Calculated properties

r2SCAN shifted to the HSE06 gap predicts that AsCuLa2S5 (Cmc21) has a calculated onset above band gap of 0.55 eV, an onset of direct absorption at 10 per μm of 1.92 eV, a direct absorption at 589 nm of 21 per μm and an efficiency of an ideal solar cell 0.5 μm thick by direct absorption of 17.7 %.
r2SCAN+rVV10 gives CdCe2Cs2S6 (C2/m) an energy above hull of 60 meV/atom, a cohesive energy of 4.40 eV/atom and a density of 4.12 g/cm³.
r2SCAN+rVV10 gives As4GaNa3Sr3 (P63mc) an electron effective mass of 0.23 m_e.
DFT-r2SCAN gives LiCrZrS4 (Imma) an electrons per atom (filled shells, Cr 3d) of 4.7, a band centre from the valence band top (filled shells, Cr 3d) of -1.79 eV, an electrons per atom (filled shells, Zr 4d) of 2.5, an electrons per atom (filled shells, S 3p) of 4.8 and a band centre from the valence band top (filled shells, S 3p) of -2.33 eV.
DFT-r2SCAN gives AsMgNi (Pnma) a states at the Fermi level per eV per atom of its element (Ni 3d) of 0.71, a states at the Fermi level per eV per atom of its element (As 4s) of 0.036 and a states at the Fermi level per eV per atom of its element (As 4p) of 0.49.
r2SCAN+rVV10 gives AgSeTeY (P21) a shear modulus of 25.7 GPa, a Young's modulus of 66.6 GPa, a Poisson ratio of 0.30, a density of 6.27 g/cm³, a hydrostatic bulk modulus of 54.2 GPa and a universal anisotropy index of 0.52.
DFT-r2SCAN predicts that Pt2RuTa (P4/mmm) has a states at the Fermi level of 0.64 per eV per atom.
DFT-r2SCAN predicts that NiPd4Rh (C2/m) (remark: metallic, and in good metals electrons carry most of the heat) has a bulk over shear modulus of 2.59, a longitudinal sound speed of 5.00 km/s, a transverse sound speed of 2.53 km/s, a mean sound speed of 2.83 km/s, a Debye temperature of 348 K and a minimum lattice thermal conductivity of 0.95 W/(m K).
DFT-r2SCAN predicts that Au6Sr2Zn3 (R-3c) has an interband ε2 (0.5 eV) of 89, an interband ε2 (0.75 eV) of 46, an interband ε2 (1 eV) of 26, an interband ε2 (1.25 eV) of 21, an interband ε2 (1.5 eV) of 17 and an interband ε2 (2 eV) of 18.
r2SCAN+rVV10 gives ordered K1.5Na0.5ThSe3 (C2/m) an electrons per atom (filled shells, K 3p) of 6.0, a band centre from the valence band top (filled shells, K 3p) of -13.08 eV, an electrons per atom (filled shells, Th 6d) of 2.3, an electrons per atom (filled shells, Th 5f) of 0.6, a band centre from the valence band top (filled shells, Th 5f) of -1.04 eV and an electrons per atom (filled shells, Se 4p) of 4.8.
DFT-r2SCAN predicts that B4Ir3Rh3Sc2 (P2/m) has a states at Fermi level with spin-orbit coupling of 0.28 per eV per atom and a cohesive energy with spin-orbit coupling of 6.34 eV/atom.
r2SCAN+rVV10 gives BeTe2Zn (Cm) a mean Bader basin volume (Zn) of 16.4 Å³, a mean Bader basin volume (Be) of 3.1 Å³ and a mean Bader basin volume (Te) of 40.5 Å³.